Calculated properties

8H-SiC (space group P63mc), +0.5% uniaxial strain along [1-100] / Vashishta (force field) / energy difference ΔE with respect to the unstrained lattice: 0.267 meV/atom / uniaxial stress (tension positive): 1.659 GPa
C, sheet, -1% biaxial strain in its plane / DFT (r2SCAN) / energy difference ΔE with respect to the unstrained lattice: 7.213 meV/atom / mean in-plane 2D stress (positive = tensile): -4.529 N/m
InGaPSb (space group Cm), ε_[001] = -0.8%, uniaxial / DFT-PBEsol / energy difference ΔE with respect to the unstrained lattice: 0.321 meV/atom / uniaxial stress (tension positive): -0.453 GPa
M'-type YTaO4, uniaxial ε_[010] = +1%, ε⊥ = 0 / PET-OMAD-S (machine-learned potential) / energy difference ΔE with respect to the unstrained lattice: 0.680 meV/atom / uniaxial stress (tension positive): 1.736 GPa
InSbTe3, sheet, +3.2% biaxial strain in its plane / DFT-PBEsol / energy difference ΔE with respect to the unstrained lattice: 12.93 meV/atom / mean in-plane 2D stress (positive = tensile): 2.134 N/m
Mg3S2Se (space group P-3m1), +2% (11-20) biaxial strain, out-of-plane dimension fixed / DFT (LDA) / energy difference ΔE with respect to the unstrained lattice: 8.001 meV/atom / average in-plane stress (σxx + σyy)/2 (tensile > 0): 3.503 GPa
strontium zirconium titanium oxide Sr3ZrTi2O9 (space group P4/mmm), +2.4% (001) biaxial strain / MACE-MPA-0 (machine-learned potential) / energy difference ΔE with respect to the unstrained lattice: 15.28 meV/atom / average in-plane stress (σxx + σyy)/2 (tensile > 0): 7.390 GPa
lead tin sulfide PbSn4S5 (space group I4/mmm), +1.6% (001) biaxial strain / MACE-MPA-0 (machine-learned potential) / energy difference ΔE with respect to the unstrained lattice: 5.081 meV/atom / average in-plane stress (σxx + σyy)/2 (tensile > 0): 1.925 GPa